* Cl-covered Si(110), reaction H2(g) + Cl* → H* + HCl(g) (exchange with a surface group; the two bonds swap partners) at a surface Si atom, 1.25 nm² cell: RPBE//r2SCAN+rVV10 (remark: not checked against measurements; a higher saddle may lie on the way; includes the strain of a crowded layer) ΔE‡ (from the adsorbed state) 1.99 eV, E_TS relative to separated reactants 2.01 eV, E_b,rev referenced to the adsorbed products 2.10 eV
* gas-phase dissociative ionization e⁻ + MgCl(NHMe) → MgCl + NHMe⁺ (rearranged) + 2 e⁻: CCSD(T)//ωB97X-D3(BJ) (remark: not checked against measurements) E_th (thermochemical, 0 K) 9.16 eV
* Al(CH₃)₂* → Al(CH₃)* + CH₃* on Al/Ir-terminated IrAl(110): harmonic transition-state theory on rev-vdW-DF2 (remark: this method missed its lab check on barriers) base-10 logarithm of the forward reaction rate constant in s⁻¹ at 200 °C 11.0, base-10 logarithm of the forward reaction rate constant in s⁻¹ at 300 °C 11.3, base-10 logarithm of the forward reaction rate constant in s⁻¹ at 400 °C 11.6, lg(k_rev/s⁻¹) at 300 °C, site-normalised, unit coverages 6.8
* monoclinic O₂Zr, Os_Zr, net magnetization 2 μB (q = +2), 3 μB (q = +1): HSE06 + one-dimensional multiphonon theory (remark: a lower electronic state was found; the carrier changes its orbital on the way; from an extrapolated curve; other routes probably dominate; depends on where the coupling is taken; such values missed their lab check badly, and real capture can be far faster) electron-capture cross section of the +2 charge state at 300 K, direct multiphonon process 6e-23 cm², electron-capture cross section of the +2 charge state at 150 K, direct multiphonon process 7.8e-24 cm², electron-capture cross section of the +2 charge state at 450 K, direct multiphonon process 6.6e-22 cm², electron capture coefficient C_n at 300 K by direct multiphonon capture, initial charge state +2 4e-16 cm³/s, activation energy of the electron capture cross-section near 300 K, charge state +2 0.13 eV
* CH₂CC* → CHCC* + H* on Ru(0001): RPBE//rev-vdW-DF2 (remark: not checked against measurements) reaction energy E_rxn, non-interacting separate adsorbates 0.12 eV
* Mg solute at the CSL-matched Mo(110)‖Ru(0001) interface, A = 1.05 nm² per solute, coincidence lattice of 15:16 surface meshes, azimuthal rotation 24.7°, Ru strained by 3% and 0.9%: DFT (PBEsol) (remark: the same calculation in r2SCAN missed its lab check; an idealized interface, with no sites tried inside the Ru) Rice-Wang strengthening energy per solute atom (positive = strengthening, negative = embrittling), solute remaining on the Ru surface -1.32 eV
* InGaZnO₄ quenched into the amorphous state at 270 K ps⁻¹, O atom (bonded to 1 In and 3 Zn; 3.91 Å from the defect) at an O vacancy holding one H (charge +1; as H on metal; the missing O was bonded to 2 In and 2 Zn; nearest metals Zn at 2.0 Å, Zn at 2.0 Å, In at 2.1 Å, Zn at 3.2 Å and Ga at 3.3 Å): r2SCAN meta-GGA (remark: not checked against measurements; a learned potential made the glass; includes a lasting rearrangement of the glass; without the cell's charged background, about 0.2 eV higher per unit of positive charge; with the core hole its sign may differ) O 1s binding energy shift without final-state effects, relative to the O average in the defect-free film -0.11 eV, O 1s binding energy shift in the initial-state approximation, relative to the same atom without the defect -0.06 eV
* transition state for diffusion of O into the Si-terminated C54-TiSi2(111) surface, axes a < b < c, the most weakly bound atom of an adsorbed layer of 10.3 O atoms/nm² (7 per cell), with the others left on the surface, between its most stable site on the surface and that up to 2.15 Å deep: rev-vdW-DF2 (remark: the clean surface is partly reconstructed) maximum host-atom displacement induced by all O atoms in the cell 1.67 angstrom, lattice distortion energy of the host per cell, induced by all O atoms together 5.43 eV
* Pt(111)/w-Al₀.₆₇Sc₀.₃₃N(0001)/Pt(111) capacitor in short circuit, 8 cation planes thick, ordered alloy with zigzag chains of the rarer cation, fcc Pt strained to fit the film, abrupt single-domain model, with 1/3 N added for each outermost cation at its top interface, polarized away from the top interface: PBEsol with a finer k-mesh on r2SCAN+rVV10 geometries (remark: the same calculation in HSE06 missed its lab check) electron Schottky barrier height with polarization pointing away from the interface 1.90 eV, Schottky barrier for electrons Φ_Bn (P toward the contact) 1.79 eV, hole Schottky barrier height with polarization pointing away from the interface 0.90 eV, Φ_p (P pointing toward the interface) 1.01 eV
* gaseous NFBr2, name: dibromofluoroamine: B2GP-PLYP-D3(BJ)//ωB97X-D3(BJ) (remark: not checked against measurements) adiabatic ionization energy 9.76 eV, electron affinity (vertical) 1.15 eV, adiabatic EA with a considerably stretched optimized anion 2.39 eV, VDE at the anion's greatly elongated equilibrium geometry 3.38 eV
* zinc-blende AsGa, Hf_Ga, in the q = +1 charge state: r2SCAN meta-GGA mean QTAIM charge q(As) of 4 atoms 2.6 Å from the centre of the defect -0.92 e, mean QTAIM charge q(Ga) of 12 atoms 4.1 Å from the centre of the defect 0.67 e, net atomic charge from Bader analysis for one As atom 4.7 Å from the center of the defect -0.66 e
* C/Ir(111), 1.7 C atoms per nm², energetically preferred site: rev-vdW-DF2 max. host atom displacement 0.12 angstrom, elastic strain energy stored in the host lattice 0.28 eV
* amorphous In-Ga-Zn oxide (In:Ga:Zn = 3:1:2), O atom (neighbours Ga at 1.84 Å (which has 5 O), Zn at 1.93 Å (4 O), In at 2.12 Å (6 O); 2.38 Å from the defect) at interstitial H (charge 0; as H on metal; nearest metals Zn at 1.7 Å, Zn at 1.9 Å, In at 2.7 Å, Ga at 3.1 Å and In at 3.3 Å): r2SCAN meta-GGA (remark: a learned potential made the glass; the structure isn't a minimum in HSE06; this form is never the stable one in HSE06) atomic s spin population ρ_s in the PAW sphere 0.003 electrons, α minus β p-electron population in the atom's PAW sphere 0.095 electrons
* bare Mo(110) versus dried amorphous SiO2, with strained, exposed Si and 1.4 free OH per nm², initial uptake of Mo(CO)6 with no inhibitor, precursor partial pressure 10 Pa: transition-state theory on rev-vdW-DF2//r2SCAN+rVV10 (no better than guessing on published processes) (remark: this method missed its lab check on sticking probabilities; first steps on ideal surfaces, not a film's selectivity; one patch of a glass that a learned potential made; the slab has a lower form; this approach missed its lab check on selectivity; uptake on Mo(110) may be too high) log10 of the uptake rate on Mo(110) over that on dried SiO2 (150 °C) 14.3, log10 of the uptake rate on Mo(110) over that on dried SiO2 (250 °C) 12.3, log10 of the uptake rate on Mo(110) over that on dried SiO2 (350 °C) 10.9
* substitutional Ge atom in the topmost atomic layer of the stepped Rh(211) surface: rev-vdW-DF2 (remark: this method missed its lab check on pure metals) Ge-for-Rh substitution energy vs. solid germanium and rhodium -2.22 eV, E_seg (vs. equivalent site 4.5 Å deep, negative when this site is preferred) -1.69 eV
* α-quartz O₂Si (space group P3₂21, No. 154), Zr_Si–P_Si pair, charge state +1, C1 symmetry: r2SCAN meta-GGA average distance between the defect P atom and 4 neighboring O atoms 1.531 angstrom, net μ_spin 0 μ_B